An isolated [001] nanowire with a diameter of 0.86 nm, made of orthorhombic PdSi [Pnma, no. 62] (24 atoms/cell, cell formula Pd₁₂Si₁₂) was studied in r2SCAN meta-GGA, where its share of the bulk's bonds lost in the ideal cut (bonds of up to 2.93 Å) equals 30 % and its share of undercoordinated atoms in the ideal cut equals 79 %. An isolated [100] nanowire with a diameter of 0.48 nm, made of cubic Ni [Fm3̄m, no. 225] (6 atoms per period) was studied in DFT (PBEsol), where its share of the bulk's bonds lost in the ideal cut (bonds of up to 2.94 Å) equals 50 % and its share of undercoordinated atoms in the ideal cut equals 100 %. Within r2SCAN meta-GGA, an isolated [100] nanowire with a diameter of 0.47 nm, made of tetragonal Os₂Al₃ [I4/mmm, no. 139] (4 atoms/cell, cell formula Al₂Os₂) is found to have a share of the bulk's bonds lost in the ideal cut (bonds of up to 3.2 Å) of 50 % and a share of undercoordinated atoms in the ideal cut of 100 %. Within r2SCAN meta-GGA, an isolated [100] nanowire with a diameter of 1.86 nm, made of tetragonal TaAs [I4₁md, no. 109] (54 atoms/cell, cell formula Ta₂₇As₂₇) is found to have a share of the bulk's bonds lost in the ideal cut (bonds of up to 3.13 Å) of 12 % and a share of undercoordinated atoms in the ideal cut of 33 %. Within r2SCAN meta-GGA, a free-standing 0.55 nm diameter [110] nanowire of W2N [I41/amd] (12 atoms per repeat, as W8N4) is found to have a share of the bulk's bonds lost in the ideal cut (bonds of up to 2.53 Å) of 38 % and a share of undercoordinated atoms in the ideal cut of 83 %. An isolated [0001] nanowire with a diameter of 0.48 nm, made of hexagonal NbSi₂ [P6₂22, no. 180] (8 atoms/cell, cell formula Nb₃Si₅) was studied in r2SCAN meta-GGA, where its share of the bulk's bonds lost in the ideal cut (bonds of up to 3.14 Å) equals 57 % and its share of undercoordinated atoms in the ideal cut equals 100 %.